At the r²SCAN+rVV10 level, K4ScNp3S8 in R-3m shows a local magnetic moment on Sc of 0.06 μB and a local magnetic moment on Np of 3.62 μB.